First-principles data

Task: estimate the transition-state theory on optB88-vdW//r²SCAN+rVV10 result for (cyclopentadienyl)tris(dimethylamido)hafnium adsorbed on a full inhibitor layer of butyltrihydroxysilane (bound by Si(nBu)(OH)3 + OH* → SiC4H11O3* + H2O; 4.2 per nm²) on amorphous HfO$_2$ with 6.7×10¹⁴ OH/cm² (supercell area of 1.19 nm²) (remark: not checked against measurements; one patch of a glass that a learned potential made; the reference layer relaxed to a lower form; with estimated vibrations).
Answer: Arrhenius parameter E$_a$ of molecular desorption at 250 °C 0.99 eV, log10[k$_{des}$,mol (s⁻¹)] at 150 °C 7.3, log10[k$_{des}$,mol (s⁻¹)] at 250 °C 9.6 and log10[k$_{des}$,mol (s⁻¹)] at 350 °C 11.1

Task: estimate the transition-state theory on optB88-vdW//r²SCAN+rVV10 result for RuO4 adsorbed on a full inhibitor layer of trimethoxy(propyl)silane (bound by Si(nPr)(OMe)3 + H* → SiC5H13O2* + CH4O; 2.8 per nm²), less one molecule per cell, on amorphous SiO$_2$ with 4.1×10¹⁴ OH/cm² (supercell area of 1.45 nm²) (remark: not checked against measurements; one patch of a glass that a learned potential made; the slab has a lower form; with estimated vibrations).
Answer: Arrhenius parameter E$_a$ of molecular desorption at 250 °C 0.66 eV, log10[k$_{des}$,mol (s⁻¹)] at 150 °C 7.5, log10[k$_{des}$,mol (s⁻¹)] at 250 °C 9.1 and log10[k$_{des}$,mol (s⁻¹)] at 350 °C 10.1